First-principles data

ScNi4As2 (P42/mnm) | r²SCAN | net moment: 0.00 μB per atom
CaNi3ScSi4 (No. 63) | r²SCAN | net moment: 0.00 μB per atom
LiNaSe2Sn (No. 31) | HSEsol | net moment: 0.00 μB per atom
Hf2O5Rb2 (No. 12) | HSE06 | net moment: 0.00 μB per atom
FeLaN5Th2 (No. 140) | r²SCAN (remark: the magnetic order is undecided) | net moment: 0.00 μB per atom
K2SnBr6 (P1) | PBEsol | net moment: 0.00 μB per atom
B2IrPt (No. 187) | r²SCAN | net moment: 0.00 μB per atom
BaCu2P2 (No. 139) | r²SCAN | net moment: 0.00 μB per atom
Al2Ge2La (No. 164) | r²SCAN | net moment: 0.00 μB per atom
Fe4O5 (Cmcm) | PBE+U | net moment: 0.22 μB per atom
Ir4Rb3Te8 (No. 166) | r²SCAN | net moment: 0.00 μB per atom
YGe3 (Cmcm) | PBE | net moment: 0.00 μB per atom